Computed values

4H-silicon carbide (P6_3mc), point defect Co_i, 4H polytype, charge +1, 2 unpaired electrons, no free-carrier scattering, averaged over directions / r2SCAN + T-matrix and Boltzmann transport (remark: this method missed its lab check on dopants that give free carriers; the defect's scattering is probably a little low; leaves out scattering by the defect's spin or reorientation) / κ_ph (T = 300 K, n_def = 1 × 10¹⁷ cm⁻³) 427 W m-1 K-1 / lattice thermal conductivity at 300 K for a defect concentration of 1 × 10¹⁸ cm⁻³ 413 W m-1 K-1 / κ_L at 300 K with 1 × 10¹⁹ defects/cm³ 342 W m-1 K-1 / κ_latt(300 K) at a defect concentration of 1×10²⁰ cm⁻³ 193 W m-1 K-1
ZnInGaO4 (indium gallium zinc oxide) (R3m), point defect Gd_In, ordered model, neutral, 1e20 defects/cm³, averaged over directions / r2SCAN + T-matrix and Boltzmann transport (remark: this method missed its lab check; the real, disordered material conducts heat much less well) / lattice thermal conductivity κ_L at 300 K in the mass-only approximation for defect scattering 23.2 W m-1 K-1 / lattice thermal conductivity at 300 K with defect scattering from force-constant changes only 23.2 W m-1 K-1